Computed values

ThAsBr in Pmmn, No. 59 by r2SCAN+rVV10 -> energy separation between the highest and second-highest valence bands at the VBM k-point 0.74 eV, minimum energy separation to the next conduction band for states near the CBM 0.13 eV, smallest separation ΔE_min to the next band for near-edge hole states 0.64 eV, mean in-plane effective mass of holes mh* 0.28 m0
NaGeH(OH) in R-3m by r2SCAN+rVV10 -> energy separation between the highest and second-highest valence bands at the VBM k-point 0.00 eV, minimum energy separation to the next conduction band for states near the CBM 2.45 eV, smallest separation ΔE_min to the next band for near-edge hole states 0.00 eV, mean in-plane effective mass of electrons me* 0.07 m0